Computed values

When Ge-site Pt (Pt_Ge) in rutile GeO₂ (minimum-energy configuration at every charge state) is calculated with HSE06 hybrid DFT (remark: the supercell may bias an open shell's anisotropy; not checked against measurements), the (+1/0) charge transition level above the VBM at -1.5% hydrostatic volume change is 0.488 eV, the (+1/0) charge transition level above the VBM at +1.5% hydrostatic volume change is 0.475 eV, the ε(+1/0) − E_VBM at -2% biaxial (001) strain is 0.539 eV, the CTL (+1/0) referenced to the valence band edge at -1% strain, uniaxial loading along [100] is 0.491 eV and the CTL (+1/0) referenced to the valence band edge at +1% strain, uniaxial loading along [100] is 0.482 eV.

When a vacancy–Ge defect pair (Va_Al–Ge_Al) in sapphire (Al₂O₃) (minimum-energy configuration at every charge state) is calculated with HSE06 hybrid DFT (remark: the spin is unsure; the supercell may bias an open shell's anisotropy; not checked against measurements), the (0/-1) charge transition level above the VBM at -1.5% hydrostatic volume change is 1.349 eV, the (0/-1) charge transition level above the VBM at +1.5% hydrostatic volume change is 1.351 eV, the ε(0/-1) − E_VBM at -2% biaxial (001) strain is 1.277 eV, the ε(0/-1) − E_VBM at +2% biaxial (001) strain is 1.242 eV, the defect level E(0/-1) − Ev in the most stable orientation, uniaxially stressed along [100] to -1% strain is 1.337 eV and the defect level E(0/-1) − Ev in the most stable orientation, uniaxially stressed along [100] to +1% strain is 1.334 eV.

We ran HSE06 hybrid DFT on a Cl–S defect pair (Clᵢ–S_Si) in Si (minimum-energy configuration at every charge state) and found that its (+1/0) charge transition level above the VBM at -1.5% hydrostatic volume change is 0.994 eV, its (+1/0) charge transition level above the VBM at +1.5% hydrostatic volume change is 0.939 eV, its (+1/0) transition level above the valence band maximum under +2% biaxial (001) in-plane strain, for the lowest-energy orientation is 0.671 eV, its defect level E(+1/0) − Ev in the most stable orientation, uniaxially stressed along [110] to -1% strain is 0.907 eV and its defect level E(+1/0) − Ev in the most stable orientation, uniaxially stressed along [110] to +1% strain is 0.951 eV.

When a N–N defect pair (Nᵢ–Nᵢ) in 4H-SiC (minimum-energy configuration at every charge state) is calculated with HSE06 hybrid DFT (remark: not checked against measurements), the (0/-2) charge transition level above the VBM at -1.5% hydrostatic volume change is 2.776 eV, the (0/-2) charge transition level above the VBM at +1.5% hydrostatic volume change is 2.760 eV, the ε(0/-2) − E_VBM at -2% biaxial (001) strain is 2.637 eV, the defect level E(0/-2) − Ev in the most stable orientation, uniaxially stressed along [100] to -1% strain is 2.705 eV and the defect level E(0/-2) − Ev in the most stable orientation, uniaxially stressed along [100] to +1% strain is 2.821 eV.

When a S–S defect pair (S_O–S_O) in beta-Ga₂O₃ (minimum-energy configuration at every charge state) is calculated with HSE06 hybrid DFT (remark: the pair may not be bound; its two charges lie on unlike sites or axes; not checked against measurements), the (+2/0) charge transition level above the VBM at -1.5% hydrostatic volume change is 2.140 eV, the (+2/0) charge transition level above the VBM at +1.5% hydrostatic volume change is 2.095 eV, the ε(+2/0) − E_VBM at -2% biaxial (001) strain is 2.148 eV, the ε(+2/0) − E_VBM at +2% biaxial (001) strain is 1.986 eV, the CTL (+2/0) referenced to the valence band edge at -1% strain, uniaxial loading along [100] is 2.119 eV and the CTL (+2/0) referenced to the valence band edge at +1% strain, uniaxial loading along [100] is 2.111 eV.

When a Be–As defect pair (Be_Ga–As_Ga) in GaAs (minimum-energy configuration at every charge state) is calculated with HSE06 hybrid DFT, the (0/-1) charge transition level above the VBM at -1.5% hydrostatic volume change is 1.081 eV, the (0/-1) charge transition level above the VBM at +1.5% hydrostatic volume change is 1.031 eV, the (0/-1) transition level above the valence band maximum under -2% biaxial (001) in-plane strain, for the lowest-energy orientation is 0.998 eV, the (0/-1) transition level above the valence band maximum under +2% biaxial (001) in-plane strain, for the lowest-energy orientation is 0.867 eV, the defect level E(0/-1) − Ev in the most stable orientation, uniaxially stressed along [110] to -1% strain is 0.997 eV and the defect level E(0/-1) − Ev in the most stable orientation, uniaxially stressed along [110] to +1% strain is 1.004 eV.

When a vacancy–Be defect pair (Va_N–Be_Al) in AlN (minimum-energy configuration at every charge state) is calculated with HSE06 hybrid DFT (remark: not checked against measurements), the (+2/+1) charge transition level above the VBM at -1.5% hydrostatic volume change is 1.484 eV, the (+2/+1) charge transition level above the VBM at +1.5% hydrostatic volume change is 1.655 eV, the ε(+2/+1) − E_VBM at -2% biaxial (001) strain is 1.515 eV, the ε(+2/+1) − E_VBM at +2% biaxial (001) strain is 1.613 eV, the defect level E(+2/+1) − Ev in the most stable orientation, uniaxially stressed along [100] to -1% strain is 1.554 eV and the defect level E(+2/+1) − Ev in the most stable orientation, uniaxially stressed along [100] to +1% strain is 1.572 eV.

When a Mg–B defect pair (Mg_Si–B_Si) in α-quartz SiO₂ (minimum-energy configuration at every charge state) is calculated with HSE06 hybrid DFT (remark: the supercell may bias an open shell's anisotropy; not checked against measurements), the (-1/-2) charge transition level above the VBM at -1.5% hydrostatic volume change is 3.429 eV, the (-1/-2) charge transition level above the VBM at +1.5% hydrostatic volume change is 3.494 eV, the ε(-1/-2) − E_VBM at -2% biaxial (001) strain is 3.402 eV, the ε(-1/-2) − E_VBM at +2% biaxial (001) strain is 3.485 eV, the defect level E(-1/-2) − Ev in the most stable orientation, uniaxially stressed along [100] to -1% strain is 3.448 eV and the defect level E(-1/-2) − Ev in the most stable orientation, uniaxially stressed along [100] to +1% strain is 3.487 eV.

When an Y–La defect pair (Y_Hf–La_Hf) in HfSiO₄ (No. 141) (minimum-energy configuration at every charge state) is calculated with HSE06 hybrid DFT (remark: the supercell may bias an open shell's anisotropy; not checked against measurements), the (+1/0) charge transition level above the VBM at -1.5% hydrostatic volume change is 0.246 eV, the (+1/0) charge transition level above the VBM at +1.5% hydrostatic volume change is 0.253 eV, the ε(+1/0) − E_VBM at -2% biaxial (001) strain is 0.192 eV, the ε(+1/0) − E_VBM at +2% biaxial (001) strain is 0.264 eV, the defect level E(+1/0) − Ev in the most stable orientation, uniaxially stressed along [100] to -1% strain is 0.261 eV and the defect level E(+1/0) − Ev in the most stable orientation, uniaxially stressed along [100] to +1% strain is 0.273 eV.

When a Si–Cl defect pair (Si_Zr–Cl_O) in m-ZrO₂ (minimum-energy configuration at every charge state) is calculated with HSE06 hybrid DFT (remark: not checked against measurements), the (+1/-1) charge transition level above the VBM at -1.5% hydrostatic volume change is 4.941 eV, the (+1/-1) charge transition level above the VBM at +1.5% hydrostatic volume change is 4.925 eV, the ε(+1/-1) − E_VBM at -2% biaxial (001) strain is 5.291 eV, the ε(+1/-1) − E_VBM at +2% biaxial (001) strain is 4.716 eV, the CTL (+1/-1) referenced to the valence band edge at -1% strain, uniaxial loading along [100] is 4.954 eV and the CTL (+1/-1) referenced to the valence band edge at +1% strain, uniaxial loading along [100] is 4.898 eV.

When a Sn–O defect pair (Sn_C–O_C) in cubic diamond (C) (minimum-energy configuration at every charge state) is calculated with HSE06 hybrid DFT, the (0/-1) charge transition level above the VBM at -1.5% hydrostatic volume change is 3.637 eV, the (0/-1) charge transition level above the VBM at +1.5% hydrostatic volume change is 3.509 eV, the (0/-1) transition level above the valence band maximum under -2% biaxial (001) in-plane strain, for the lowest-energy orientation is 3.948 eV, the (0/-1) transition level above the valence band maximum under +2% biaxial (001) in-plane strain, for the lowest-energy orientation is 3.321 eV, the defect level E(0/-1) − Ev in the most stable orientation, uniaxially stressed along [110] to -1% strain is 3.523 eV and the defect level E(0/-1) − Ev in the most stable orientation, uniaxially stressed along [110] to +1% strain is 3.433 eV.

When a Li–B defect pair (Li_Mg–B_Mg) in MgO (minimum-energy configuration at every charge state) is calculated with HSE06 hybrid DFT (remark: the supercell may bias an open shell's anisotropy; not checked against measurements), the (+1/0) charge transition level above the VBM at -1.5% hydrostatic volume change is 0.245 eV, the (+1/0) charge transition level above the VBM at +1.5% hydrostatic volume change is 0.282 eV, the (+1/0) transition level above the valence band maximum under -2% biaxial (001) in-plane strain, for the lowest-energy orientation is 0.132 eV, the (+1/0) transition level above the valence band maximum under +2% biaxial (001) in-plane strain, for the lowest-energy orientation is 0.247 eV, the defect level E(+1/0) − Ev in the most stable orientation, uniaxially stressed along [110] to -1% strain is 0.213 eV and the defect level E(+1/0) − Ev in the most stable orientation, uniaxially stressed along [110] to +1% strain is 0.225 eV.